* I4/mcm Mo2B(001) on Fm-3m BaO(100): r2SCAN+rVV10 shortest nearest-neighbor distance across the interface 1.43 angstrom, interfacial dipole energy 3.25 eV